Ba2ZrTeO6 (space group Fm-3m)
functional: r2SCAN with independent particles and HSE06's gap
Abbe number: 12.9
spread of the onset of absorption between polarisations: 0.00 eV
electronic permittivity by independent particles: 5.16
limiting solar efficiency of a film 500 nm thick: 3.0 %
absorption coefficient at 589 nm: 0.00 per μm

Ga3BN4 (space group Cm)
functional: r2SCAN with independent particles and HSE06's gap
Abbe number: 30.8
spread of the onset of absorption between polarisations: 0.31 eV
electronic permittivity by independent particles: 4.95
limiting solar efficiency of a film 500 nm thick: 0.4 %
absorption coefficient at 589 nm: 0.00 per μm

Rb$_3$MgTiBr$_9$ (space group #173)
functional: r2SCAN with independent particles and HSE06's gap
Abbe number: 6.8
spread of the onset of absorption between polarisations: 0.01 eV
electronic permittivity by independent particles: 3.58
limiting solar efficiency of a film 500 nm thick: 5.3 %
absorption coefficient at 589 nm: 0.00 per μm

CsGa$_3$S$_5$ (space group #14)
functional: r2SCAN+rVV10 with independent particles and HSE06's gap
Abbe number: 20.8

LiLuMg$_{18}$Se$_{16}$S$_4$ (space group #123)
functional: r2SCAN with independent particles and G0W0's gap
Abbe number: 24.8
spread of the onset of absorption between polarisations: 0.01 eV
electronic permittivity by independent particles: 5.22
limiting solar efficiency of a film 500 nm thick: 0.0 %
absorption coefficient at 589 nm: 0.00 per μm

Ba$_6$Y$_{17}$InO$_{32}$ (space group #6)
functional: r2SCAN+rVV10 with independent particles and HSE06's gap
Abbe number: 27.9
spread of the onset of absorption between polarisations: 0.63 eV
electronic permittivity by independent particles: 4.06
limiting solar efficiency of a film 500 nm thick: 0.8 %
absorption coefficient at 589 nm: 0.00 per μm

LaAcTc2O10 (space group P-4m2)
functional: r2SCAN with independent particles and HSE06's gap
Abbe number: 9.0
spread of the onset of absorption between polarisations: 0.01 eV
electronic permittivity by independent particles: 4.36
limiting solar efficiency of a film 500 nm thick: 3.3 %
absorption coefficient at 589 nm: 0.00 per μm

Tl$_4$CdNb$_2$O$_8$ (space group #5)
functional: r2SCAN with independent particles and HSE06's gap
Abbe number: 15.0
spread of the onset of absorption between polarisations: 0.05 eV
electronic permittivity by independent particles: 4.28
limiting solar efficiency of a film 500 nm thick: 0.4 %
absorption coefficient at 589 nm: 0.00 per μm